Simulation summary

According to HSE06 on r²SCAN geometries, an O atom (bonded to 1 In and 3 Zn; 3.80 Å from the defect) at an O vacancy holding two H (charge +2; as one H on metal and a hydroxyl; the missing O was bonded to 3 In and 1 Zn; nearest metals Zn at 1.7 Å, In at 2.0 Å, In at 2.6 Å, In at 3.0 Å and In at 3.6 Å) in amorphous indium zinc oxide with an atomic In:Zn ratio of 1:3 (remark: such values missed their lab check; a learned potential made the glass) has a quadrupole coupling C_Q of ¹⁷O of -2.16 MHz. According to PBEsol, anatase TiO2 co-doped with 4 Zn and 8 Sb on Ti sites per 12 formula units (lowest arrangement found, stress-free) (remark: the same calculation in r2SCAN+rVV10 missed its lab check; these methods wrongly put other TiO2 phases below rutile) has an energy relative to the rutile phase of 301.8 meV per formula unit.